DFT results

According to r²SCAN, vacancy-mediated migration of Sc in titanium trialuminide (TiAl₃) (I4/mmm) (replacing aluminum, with an aluminum-site vacancy as its partner) has a magnetic moment of Sc at the transition state of 0.23 μ_B, a relaxation volume at the saddle point of 7.8 Å3, a shortest Sc–Al separation in the transition-state geometry of 2.75 Å and a shortest Sc–Ti separation in the transition-state geometry of 2.83 Å.
At the r²SCAN level, vacancy-mediated migration of Sc in titanium aluminum nitride Ti₂AlN (P6₃/mmc) (replacing aluminum, with an aluminum-site vacancy as its partner) shows a Sc magnetic moment in the lowest-energy configuration of 0 μ_B, a relaxation volume in the lowest-energy state of 6.9 Å3, a shortest Sc-Ti distance in the lowest-energy state of 2.87 Å and a shortest Sc-Al distance in the lowest-energy state of 2.98 Å.